We ran HSE06 + one-dimensional multiphonon theory on B on C's site next to a vacancy of Si in 4H-SiC in P63mc (on the hexagonal site of Si and the quasi-cubic site of C, net spin 2 μB at charge -1 and 1 μB at charge -2) (remark: the same atoms are lower as another defect; the carrier changes its orbital on the way; from an extrapolated curve; such values missed their lab check badly, and real capture can be far faster) and found that its direct multiphonon capture cross-section at 300 K (electron capture at charge -1) is 1.4e-18 cm², its direct multiphonon capture cross-section at 150 K (electron capture at charge -1) is 3.2e-19 cm², its direct multiphonon capture cross-section at 450 K (electron capture at charge -1) is 3.3e-18 cm², its direct multiphonon capture coefficient at 300 K (electron capture at charge -1) is 2.8e-11 cm³/s and its activation energy of the capture cross-section near 300 K (electron capture at charge -1) is 0.05 eV.
When V$_\text{O}$–V$_\text{O}$ in baddeleyite-type HfO$_{2}$ (first O site 4-coordinate by Hf, mean 2.20 Å, second O site 3-coordinate by Hf, mean 2.08 Å, spin-only moments 0 μB (charge +2) and 1 μB (charge +1), charge +2 in a higher-lying local minimum) is calculated with HISS + one-dimensional multiphonon theory with HSE06 coupling (remark: the pair isn't bound at some charges; other routes probably dominate; depends on where the coupling is taken; such values missed their lab check badly, and real capture can be far faster), the direct multiphonon capture cross-section at 300 K (electron capture at charge +2) is 8.5e-20 cm².
When Bi on Si's site next to interstitial N in diamond cubic Si in Fd-3m (net spin 0 μB at charge +2 and 1 μB at charge +1) is calculated with HSE06 + one-dimensional multiphonon theory (remark: such values missed their lab check badly, and real capture can be far faster), the direct multiphonon capture cross-section at 300 K (hole capture at charge +1) is 1.7e-16 cm², the direct multiphonon capture cross-section at 150 K (hole capture at charge +1) is 1e-16 cm², the direct multiphonon capture cross-section at 450 K (hole capture at charge +1) is 2e-16 cm², the direct multiphonon capture coefficient at 300 K (hole capture at charge +1) is 2.7e-09 cm³/s and the activation energy of the capture cross-section near 300 K (hole capture at charge +1) is 0.01 eV.
When Ag$_\text{Al}$ in AlN (μ$_{tot}$(q = -1) = 1 μB, μ$_{tot}$(q = -2) = 0 μB) is calculated with HISS + one-dimensional multiphonon theory with HSE06 coupling (remark: from an extrapolated curve; other routes probably dominate; such values missed their lab check badly, and real capture can be far faster), the direct multiphonon capture cross-section at 300 K (hole capture at charge -2) is 2.7e-22 cm².
We ran HISS + one-dimensional multiphonon theory with HSE06 coupling on Ti$_\text{Si}$–C$_\text{Si}$ in beta-Si$_{3}$N$_{4}$ (N↑ − N↓ equivalent to 1 μB at q = +1 and 0 μB at q = 0, higher-lying local minimum at q = +1) (remark: such values missed their lab check badly, and real capture can be far faster) and found that its direct multiphonon capture cross-section at 300 K (hole capture at charge 0) is 9.2e-15 cm².